Calculated properties

r2SCAN predicts that AgCd2BS4 in I-42m has an energy of formation of -0.56 eV per atom. r²SCAN+rVV10 predicts that Sc<sub>2</sub>O<sub>2</sub>Te in C2/c has an energy of formation of -3.09 eV per atom.